Simulation summary

According to optB88-vdW, W2TaSi6 (Fmmm) has a density of states within about 0.2 eV of the Fermi level of 0.265 states/eV per atom. At the r2SCAN+SOC level, HfVN2 (Pmmn) (remark: not the ground state; doubtful) shows a density of states within about 0.2 eV of the Fermi level of 0.581 states/eV per atom. According to r2SCAN+rVV10+SOC, ordered In$_{0.8}$Al$_{0.2}$As$_{0.6}$Sb$_{0.4}$ (R3m) (-1.5% (0001) biaxial strain) has a density of states within about 0.2 eV of the Fermi level of 0.017 states/eV per atom. According to HSEsol, AgAl$_{4}$ (R-3m) (-2% [11-20] uniaxial strain) has a density of states within about 0.2 eV of the Fermi level of 0.248 states/eV per atom, an energy relative to the unstrained cell of 3.276 meV/atom and a uniaxial stress, positive in tension of -2.654 GPa. According to rev-vdW-DF2, GeP (R3m) has a density of states within about 0.2 eV of the Fermi level of 0.073 states/eV per atom. According to LDA (VWN), TiPtCu (P4/nmm) (with the lattice vectors of TiPtAu) has a density of states within about 0.2 eV of the Fermi level of 0.458 states/eV per atom. According to WC, TiAu$_{2}$Zn (Fm-3m) has a density of states within about 0.2 eV of the Fermi level of 0.546 states/eV per atom and a mean Fermi velocity of 4.787 10⁵ m/s. According to DFT-r2SCAN, In4BSb5 (Imm2) (+1% biaxial strain in the (001) plane, other dimensions held) has a density of states within about 0.2 eV of the Fermi level of 0.032 states/eV per atom, an energy relative to the unstrained cell of 2.081 meV/atom and a mean in-plane stress, positive in tension of 1.043 GPa. At the rev-vdW-DF2 level, Nb$_{2}$CuCS$_{2}$ (P3m1) shows a density of states within about 0.2 eV of the Fermi level of 0.278 states/eV per atom. According to DFT-PBEsol, TiW (Fd-3m) has a density of states within about 0.2 eV of the Fermi level of 1.516 states/eV per atom and a mean Fermi velocity of 4.102 10⁵ m/s. At the HSE12s level, In$_{4}$GaN$_{2}$Sb$_{3}$ (R3m) (remark: doubtful) shows a density of states within about 0.2 eV of the Fermi level of 0.149 states/eV per atom. At the SOGGA level, Ca$_{2}$CuZn$_{6}$ (P-3m1) (remark: doubtful) shows a density of states within about 0.2 eV of the Fermi level of 0.401 states/eV per atom. At the DFT-PBEsol level, TiAl$_{2}$Si (I4/mmm) (with the lattice vectors of ZrAl$_{2}$Si) shows a density of states within about 0.2 eV of the Fermi level of 0.515 states/eV per atom, a mean Fermi velocity of 3.817 10⁵ m/s, a Drude plasma energy (mean over directions) of 3.810 eV, a Drude plasma energy (in the basal plane) of 3.606 eV, a Drude plasma energy (along c) of 4.189 eV and a resistivity times mean free path, ρλ (mean over directions) of 14.10 10⁻¹⁶ Ω m². At the AM05 level, V2Co3 (I4/mmm) shows a density of states within about 0.2 eV of the Fermi level of 0.975 states/eV per atom, a spin polarisation near the Fermi level of -18.17 % and a largest spin moment on one atom of 1.107 μB. At the MS-B86bl level, Cr3Si-type Ti$_{3}$Pt shows a density of states within about 0.2 eV of the Fermi level of 1.212 states/eV per atom. According to DFT-HSE06, ordered CdS$_{0.25}$Se$_{0.5}$Te$_{0.25}$ (C2/m) has a density of states within about 0.2 eV of the Fermi level of 0.058 states/eV per atom.